r2SCAN on r2SCAN+rVV10 geometries run on uncovered, distorted (100) face of TaN in its cubic phase, surface Ta atom (bonded to 5 N and H, and to C of the adsorbate; 0.7 Å below the adsorbate-free surface's top heavy atom; one of 2 alike) beside intact adsorbed AlMe3, adsorbed at an areal density of 0.65/nm² (remark: the thin slab distorts; the surface is metastable, as it has a lower form) finished: ground-state partial charge on Ta from Bader analysis = 1.84 e, QTAIM charge of Ta in the presence of the core hole, including the hole's charge = 1.34 e
r2SCAN on r2SCAN+rVV10 geometries run on unpassivated silicon (100) in the p(2×2) tilted-dimer structure, Ta atom (in C8H24N4Ta; bonded to 4 N, and to Si of the surface) of reacted Ta(NMe2)5 (split into C6H18N3Ta (on Si) and 2 × C2H6N (on Si)), adsorbed at an areal density of 0.85/nm² (remark: other products may be lower; less sure, as electrons probably drifted into a level that the hole pulls down) finished: QTAIM charge of Ta in the presence of the core hole, including the hole's charge = 1.67 e, screening electrons gained by the adsorbate with the core hole (Bader count, which overstates charge transfer) = 0.68